First-principles data

Task: estimate the GW (G₀W₀@HSE06) result for Rb₄HCl₂Br in P2/m, no. 10 (uniaxial strain ∥ [100]: -0.5%).
Answer: computed minimum direct band gap 6.533 eV